Simulation summary

Compound & Symmetry & Method & Energy relative to the composition-weighted average of Ni₅Sn and Ni₅Ge in their Cmmm forms [meV atom⁻¹] & ν_VRH & Aggregate compressional wave velocity V_P [km s⁻¹] & S-wave velocity of the polycrystalline material [km s⁻¹] & θ_D^el [K] \\
\hline
Ni₁₀SnGe & C2/m & PBEsol & 11.72 & 0.341 & 5.686 & 2.794 & 416.8 \\